Simulation summary

[B2GP-PLYP-D3(BJ)//ωB97X-D3(BJ)] gas-phase dissociation B(iPr)Cl2 → BCl2 + iPr (remark: not checked against measurements): D_0 = 4.15 eV
[DFT (PBEsol)] Al-doped rutile TiO2 with 1 Al replacing Ti and 1 interstitial H per 8 formula units, lowest arrangement found, (110) film at -2% biaxial strain, space group P1, the ideal rutile cell's axes a ≤ b, single domain at 0 K and fixed strain (remark: the same calculation in r2SCAN+rVV10 missed its lab check; the cell is polar, so this may be a frozen ferroelectric's response; undoped rutile TiO2 comes out much too soft): mean zero-frequency dielectric permittivity ε(0) = 54.2, out-of-plane static dielectric constant = 59.1, a-axis static dielectric constant = 47.2, static dielectric constant along b = 56.4, zero-frequency relative permittivity for E ∥ c = 59.0
[r²SCAN ΔSCF on r²SCAN+rVV10 geometries] hydroxyl-terminated α-Al2O3(0001) at a bridging OH coverage of 15.3 nm⁻², surface Al atom (bonded to 5 O; 1.4 Å below the adsorbate-free surface's top heavy atom) beside the adsorbed product of the step O-H* + MoF6 → O-MoF5* + HF, coverage 0.73 per nm² (remark: its lab check passed, but had no case like this; the product may have lower forms): Al 2p3/2 binding energy shift relative to the substrate peak = 0.57 eV, Al 2p3/2 CLS in the initial-state approximation, relative to the substrate peak = 0.39 eV, ΔBE_final(Al 2p3/2) vs. substrate peak = 0.18 eV
[CCSD(T)//ωB97X-D3(BJ)] the gas-phase dissociation MoO2Br2 → MoOBr2 + O (remark: not checked against measurements; some of this molecule's thresholds have a large triples correction): D_0 = 6.15 eV
[r2SCAN meta-GGA] α-quartz O2Si, nitrogen–fluorine complex (N_O–F_i), charge 0, C1 symmetry, atom: the defect's N, with 1 F and 2 Si as neighbours: largest principal self-force constant with all other atoms frozen = 54.9 eV/Å², second-largest eigenvalue of the single-atom Hessian (all other atoms frozen) = 31.7 eV/Å², smallest eigenvalue of the on-site force-constant matrix with all other atoms held fixed = 4.08 eV/Å²
[DD-PBE0] N on O's site in amorphous In-Zn oxide (In:Zn = 1:5), at an O site originally bonded to Zn at 1.94 Å, Zn at 1.94 Å, Zn at 2.03 Å, Zn at 2.14 Å (remark: a learned potential made the glass; not checked against measurements, and a related check on crystals missed; one site in one model): reaction energy Er for occupying the vacant O site from ½N2 (charge state going from 0 to -1, electron chemical potential at the CBM, negative if downhill) = 0.95 eV, reaction energy Er for occupying the vacant O site from ½N2 (charge state going from +2 to -1, electron chemical potential at the CBM, negative if downhill) = 1.09 eV
[harmonic transition-state theory on r²SCAN+rVV10//rev-vdW-DF2] the reaction CH3C(C)O* → CH2C(C)O* + H* on Mo(110) (remark: the same calculation in rev-vdW-DF2 missed its lab check on barriers): log10 k_fwd (s⁻¹) at 200 °C = 8.1, log10 k_fwd (s⁻¹) at 300 °C = 8.9, log10 k_fwd (s⁻¹) at 400 °C = 9.4, log10 of the reverse reaction rate per site in s⁻¹ at unit coverages and 300 °C = 5.6
[r²SCAN+rVV10] O3 adsorbed on bare monoclinic ZrO2(-111), coverage 0.75 per nm², intact: E_def(surface) = 2.06 eV, adsorbate contribution to the deformation energy = 1.16 eV, interaction energy of the deformed adsorbate and surface = -4.43 eV, dispersion component of the adsorption energy from the nonlocal correlation functional = -0.32 eV, zero-point vibrational energy difference upon adsorption = 0.06 eV, maximum harmonic frequency of the adsorbate = 928 cm⁻¹
[HSE06 on r²SCAN geometries] InGaZnO4 (R3m) with W on 25% of the Ga sites (3.1×10²¹ cm⁻³), crystal with Ga and Zn in separate layers, periodic array of neutral dopants, at the undoped r2SCAN lattice, site symmetry m, no spin-orbit coupling (remark: this method missed its lab check; another form is close in energy, and other methods may prefer it; dopant states pin the Fermi level, so the carrier count is an estimate): rigid-band blue shift of the absorption edge of the undoped host at the same electron density = 0.653 eV, rigid-band conductivity effective mass of the pure host at the same free-electron density = 0.332 m_e, unscreened Drude plasma frequency of the pure host with equivalent rigid-band electron doping = 1.24 eV
[RPBE//rev-vdW-DF2] ScCl adsorbed on the mixed aluminum/scandium-terminated (111) face of Al3Sc already covered with 12.1 nitrogen atoms per square nanometer, 1.16 nm² cell (remark: the same calculation in rev-vdW-DF2 missed its lab check on clean surfaces; the surface itself rearranges; the layer has a lower arrangement that the search missed; may include a further rebuilding of the surface): formation energy E_f with respect to solid scandium and gaseous HCl and H2 = -4.87 eV, adsorption energy penalty vs. the clean surface (positive = weaker binding) = -2.90 eV
[r²SCAN+rVV10] Hf0.5Zr0.5O2:C (Pca2₁, C on 3.12% of cation sites), stress-free, one quasi-random Zr16Hf15CO64 cell, single domain, axis 1 the long one and 3 along the polarization as counted from fluorite (remark: not checked against measurements): C11 = 372 GPa, C22 = 381 GPa, C33 = 383 GPa, C23 = 128 GPa, C13 = 114 GPa, C12 = 142 GPa
[ωB97M-V//ωB97X-D3(BJ)] gas-phase dissociative ionization e⁻ + Mo(NtBu)Me2 → Mo(NtBu)Me⁺ + CH3 + 2 e⁻ (remark: not checked against measurements): thermochemical threshold Eth(0 K) = 9.04 eV